DFT results

Crystal  Case  Theory  Remark  Defect-induced band shift relative to the Fermi level in cation plane 7 [eV]  Defect-induced band shift relative to the Fermi level in cation plane 8 [eV]
a shorted capacitor of wurtzite Al0.67Sc0.33N (0001) between Pt(111) electrodes  8 cation planes thick, ordered alloy with zigzag chains of the rarer cation, fcc Pt strained to fit the film, abrupt single-domain model, polarized from bottom to top, with one N vacancy in the layer of cation plane 6 from the bottom, one per 55 Å², neutral cell, planes counted from the interface that the polarization points away from  r²SCAN+rVV10  not checked against measurements  -0.46  -0.21